HSE06 predicts that C on O's site next to Mg on Hf's site in HfO2 in Pca21 (charge +1, spin 1/2, on the O site with 3 Hf at a mean 2.10 Å, about C1 symmetry, nucleus: Mg with 6 O at 1.96 to 2.34 Å and 1 C at 2.22 Å, part of the defect, 2.22 Å from the atom with the most spin) (remark: the electron may be partly the host's own; the isotropic part lacks core polarization) has a ²⁵Mg principal hyperfine coupling constant of smallest magnitude of 1.05 MHz, a ²⁵Mg principal hyperfine coupling constant of intermediate magnitude of -1.14 MHz and a principal value of A(²⁵Mg) with the greatest magnitude of 1.17 MHz.
HSE06 predicts that the N-N pair (N_O–N_O) in magnesia in Fm-3m, No. 225 (charge +3, spin 1/2, about C2v symmetry, nucleus: Mg with 5 O at 1.97 to 2.13 Å and 1 N at 2.17 Å, 2.17 Å from the atom with the most spin, mean of 2 alike) (remark: the isotropic part lacks core polarization) has a ²⁵Mg principal hyperfine coupling constant of smallest magnitude of -4.62 MHz, a ²⁵Mg principal hyperfine coupling constant of intermediate magnitude of -4.63 MHz and a principal value of A(²⁵Mg) with the greatest magnitude of -7.84 MHz.
HSE06 gives the F-Mg pair (F_O–Mg_Ti) in antiferrodistortive STO (charge 0, spin 1/2, on the O site with 4 Sr and 2 Ti at a mean 2.49 Å, about C1 symmetry, nucleus: Mg with 5 O at 1.99 to 2.04 Å and 1 F at 2.02 Å, part of the defect, 2.04 Å from the atom with the most spin) (remark: this charge is never the stable one; some of the distortion may be the host's own; the isotropic part lacks core polarization) a ²⁵Mg principal hyperfine coupling constant of smallest magnitude of 1.75 MHz, a ²⁵Mg principal hyperfine coupling constant of intermediate magnitude of 2.52 MHz and a principal value of A(²⁵Mg) with the greatest magnitude of 2.56 MHz.
HSE06 predicts that the Mg-N pair (Mg_B–N_B) in h-boron nitride in P63/mmc, No. 194 (at the measured lattice, charge 0, spin 1/2, about C1 symmetry, nucleus: Mg with 4 N at 1.88 to 2.20 Å, part of the defect, 2.83 Å from the atom with the most spin) (remark: the isotropic part lacks core polarization) has a ²⁵Mg principal hyperfine coupling constant of smallest magnitude of -1.92 MHz, a ²⁵Mg principal hyperfine coupling constant of intermediate magnitude of -2.08 MHz and a principal value of A(²⁵Mg) with the greatest magnitude of -3.34 MHz.
HSE06 predicts that Mg on Si's site next to vanadium (V, which isn't a vacancy) on Si's site in 4H-SiC in P63mc (4H polytype, charge 0, spin 1/2, on the hexagonal site of Si and the quasi-cubic site of Si, about C1 symmetry, nucleus: Mg with 4 C at 2.06 to 2.16 Å, part of the defect, 2.16 Å from the atom with the most spin) (remark: rough, as it's sensitive to the k-mesh; the isotropic part lacks core polarization) has a ²⁵Mg principal hyperfine coupling constant of smallest magnitude of 2.14 MHz, a ²⁵Mg principal hyperfine coupling constant of intermediate magnitude of 12.1 MHz and a principal value of A(²⁵Mg) with the greatest magnitude of 12.4 MHz.
HSE06 predicts that the Mg-P pair (Mg_Si–P_Si) in beta-silicon nitride (charge 0, spin 1/2, about C1 symmetry, nucleus: Mg with 4 N at 1.92 to 2.00 Å, part of the defect, 2.0 Å from the atom with the most spin) (remark: the isotropic part lacks core polarization) has a ²⁵Mg principal hyperfine coupling constant of smallest magnitude of 2.54 MHz, a ²⁵Mg principal hyperfine coupling constant of intermediate magnitude of 3.00 MHz and a principal value of A(²⁵Mg) with the greatest magnitude of 3.13 MHz.